| compound | system | theory | remark | result |
|---|---|---|---|---|
| amorphous In-Zn oxide (In:Zn = 1:5) | Zn atom (bonded to 4 O at 1.94 to 2.13 Å), defect-free, quenched sample 5 | DFT-r2SCAN | such values missed their lab check; a learned potential made the glass | quadrupole coupling C_Q of ⁶⁷Zn 26.4 MHz; field-gradient asymmetry η 0.46 |
| amorphous 2:1:3 indium-gallium-zinc oxide | Zn atom (bonded to 4 O at 1.95 to 2.02 Å), defect-free, melt-quenched sample 5 | HSE06 on r2SCAN geometries | such values missed their lab check; a learned potential made the glass | quadrupole coupling C_Q of ⁶⁷Zn 20.0 MHz |
| amorphous Ga-Zn oxide (Ga:Zn = 1:1) | Zn atom (bonded to 3 O and 1 H; to 3 O without the defect; 1.69 Å from the defect) at an O vacancy holding two H (charge +2; as one H on metal and a hydroxyl; the missing O was bonded to 2 Ga and 1 Zn; nearest metals Zn at 1.7 Å, Ga at 1.8 Å, Ga at 3.0 Å, Ga at 3.1 Å and Ga at 3.6 Å) | HSE06 on r2SCAN geometries | such values missed their lab check; a learned potential made the glass; includes a lasting rearrangement of the glass | quadrupole coupling C_Q of ⁶⁷Zn -32.4 MHz |
| amorphous In-Ga-Zn oxide (In:Ga:Zn = 2:3:1) | Zn atom (bonded to 4 O; 2.39 Å from the defect) at interstitial H (charge +1; as a hydroxyl; nearest metals Zn at 2.3 Å, Zn at 2.4 Å, Ga at 2.4 Å, Ga at 2.5 Å and In at 3.0 Å) | HSE06 on r2SCAN geometries | such values missed their lab check; a learned potential made the glass | quadrupole coupling C_Q of ⁶⁷Zn 10.8 MHz |
| amorphous ternary oxide containing indium and zinc in a mole ratio of 1 to 3 | Zn atom (bonded to 4 O; 3.15 Å from the defect) at interstitial H (charge -1; as H on metal; nearest metals Zn at 1.6 Å, Zn at 2.4 Å, Zn at 2.4 Å, Zn at 2.7 Å and Zn at 3.2 Å) | HSE06 on r2SCAN geometries | such values missed their lab check; a learned potential made the glass; usually not the lowest form at this charge; includes a lasting rearrangement of the glass | quadrupole coupling C_Q of ⁶⁷Zn 24.0 MHz |
| amorphous ternary oxide containing indium and zinc in a mole ratio of 1 to 2 | Zn atom (bonded to 4 O at 1.90 to 2.06 Å), defect-free, melt-quenched sample 6 | DFT-r2SCAN | such values missed their lab check; a learned potential made the glass | quadrupole coupling C_Q of ⁶⁷Zn 28.1 MHz; field-gradient asymmetry η 0.15 |
| amorphous In-Zn oxide (In:Zn = 5:1) | Zn atom (bonded to 5 O at 2.01 to 2.35 Å), defect-free, quenched sample 4 | DFT-r2SCAN | such values missed their lab check; a learned potential made the glass | quadrupole coupling C_Q of ⁶⁷Zn 28.0 MHz; field-gradient asymmetry η 0.59 |
| amorphous 3:2:1 indium-gallium-zinc oxide | Zn atom (bonded to 4 O; 3.36 Å from the defect) at interstitial H (charge +1; as a hydroxyl; nearest metals Ga at 2.2 Å, Ga at 2.4 Å, Zn at 2.5 Å, In at 3.0 Å and In at 3.0 Å) | HSE06 on r2SCAN geometries | such values missed their lab check; a learned potential made the glass | quadrupole coupling C_Q of ⁶⁷Zn -21.1 MHz |
| amorphous ternary oxide containing gallium and zinc in a mole ratio of 1 to 2 | Zn atom (bonded to 4 O; 2.55 Å from the defect) at interstitial H (charge +1; as a hydroxyl; nearest metals Zn at 2.2 Å, Ga at 2.5 Å, Zn at 2.5 Å, Zn at 2.9 Å and Ga at 3.0 Å) | HSE06 on r2SCAN geometries | such values missed their lab check; a learned potential made the glass | quadrupole coupling C_Q of ⁶⁷Zn 22.6 MHz |
| amorphous ternary oxide containing gallium and zinc in a mole ratio of 1 to 5 | Zn atom (bonded to 3 O; 2.91 Å from the defect) at interstitial H (charge +1; as a hydroxyl; nearest metals Zn at 2.4 Å, Zn at 2.5 Å, Zn at 2.6 Å, Zn at 2.6 Å and Ga at 2.8 Å) | DFT-r2SCAN | such values missed their lab check; a learned potential made the glass | quadrupole coupling C_Q of ⁶⁷Zn 51.8 MHz; field-gradient asymmetry η 0.05 |
| amorphous ternary oxide containing indium and zinc in a mole ratio of 2 to 1 | Zn atom (bonded to 4 O; 2.41 Å from the defect) at interstitial H (charge +1; as a hydroxyl; nearest metals Zn at 2.4 Å, In at 2.5 Å, In at 2.6 Å, In at 2.7 Å and Zn at 2.8 Å) | LAK on r2SCAN geometries | such values missed their lab check; a learned potential made the glass | quadrupole coupling C_Q of ⁶⁷Zn 21.4 MHz |
| amorphous ternary oxide containing indium and zinc in a mole ratio of 1 to 1 | Zn atom (bonded to 4 O; 2.51 Å from the defect) at an O vacancy with one H 4.2 Å away (charge +1; as H on metal; the missing O was bonded to 3 In and 1 Zn; the metals nearest to the vacant site are In at 2.0 Å, In at 2.3 Å, In at 2.5 Å, Zn at 2.6 Å and Zn at 2.6 Å) | DFT-r2SCAN | such values missed their lab check; a learned potential made the glass | quadrupole coupling C_Q of ⁶⁷Zn 40.2 MHz; field-gradient asymmetry η 0.06 |
| amorphous 5:1:6 indium-gallium-zinc oxide | Zn atom (bonded to 4 O; 2.78 Å from the defect) at an O vacancy with one H 2.5 Å away (charge -1; as H on metal; the missing O was bonded to 2 In and 2 Zn; the metals nearest to the vacant site are In at 1.6 Å, In at 1.9 Å, In at 2.5 Å, Zn at 2.5 Å and Zn at 2.8 Å) | DFT-r2SCAN | such values missed their lab check; a learned potential made the glass; it may ionize in a larger cell; metals trap two of the electrons, and in HSE06 such forms are almost never as stable as charge +1; includes a lasting rearrangement of the glass | quadrupole coupling C_Q of ⁶⁷Zn 29.3 MHz; field-gradient asymmetry η 0.79 |
| amorphous ternary oxide containing gallium and zinc in a mole ratio of 2 to 1 | Zn atom (bonded to 4 O; 3.79 Å from the defect) at an O vacancy (charge +2; the missing O was bonded to 2 Ga and 1 Zn; nearest metals Ga at 1.9 Å, Ga at 2.0 Å, Zn at 2.0 Å, Zn at 3.2 Å and Ga at 3.3 Å) | LAK on r2SCAN geometries | such values missed their lab check; a learned potential made the glass; includes a lasting rearrangement of the glass | quadrupole coupling C_Q of ⁶⁷Zn -17.7 MHz |
| amorphous 5:1:3 indium-gallium-zinc oxide | Zn atom (bonded to 4 O at 1.90 to 2.09 Å), defect-free, melt-quenched sample 6 | DFT-r2SCAN | such values missed their lab check; a learned potential made the glass | quadrupole coupling C_Q of ⁶⁷Zn 27.3 MHz; field-gradient asymmetry η 0.76 |
| amorphous 2:1:2 indium-gallium-zinc oxide | Zn atom (bonded to 4 O and 1 H; to 5 O without the defect; 1.67 Å from the defect) at an O vacancy holding one H (charge -1; as H on metal; the missing O was bonded to 1 Ga and 3 Zn; nearest metals Zn at 1.7 Å, Ga at 2.1 Å, Zn at 2.5 Å, Zn at 2.8 Å and In at 2.8 Å) | HSE06 on r2SCAN geometries | such values missed their lab check; a learned potential made the glass; it may ionize in a larger cell; metals trap two of the electrons, and in HSE06 such forms are almost never as stable as charge +1 | quadrupole coupling C_Q of ⁶⁷Zn 25.6 MHz |